(101) surface of α-cristobalite SiO₂ with 4.9 Q³ silanols/nm², band of the Si-O stretch of OH bonded to Si (one mode per cell) at the reacting site after the step Hf-O-H* + Ti(OMe)4 → Hf-O-Ti(OMe)3* + MeOH (earlier: HfCl4 binds at O-H and loses Cl as HCl, then H2O replaces the grafted group's Cl with OH, releasing HCl (three times)), 1.6 nm² cell
functional: rev-vdW-DF2
remark: such values missed their lab check in r2SCAN+rVV10; the product may have lower forms
harmonic wavenumber: 919 1/cm